Simulation summary

compound; space group; theory; remark; top zone-centre optical mode [cm^-1]
Pt3S2; R32; MACE-MPA-0 (machine-learned potential); without LO-TO splitting; 255